DFT results

According to HSE06 ΔSCF on r2SCAN geometries, a vacancy of Se in 2H-WSe2 (P63/mmc) (2H polytype, at the measured lattice, charge 0, atom: W with 5 Se at 2.49 to 2.53 Å, 2.5 Å from the defect) (remark: such values missed their lab check, which had only other elements) has a W 4f core-level binding energy shift from the defect-free crystal of 0.02 eV.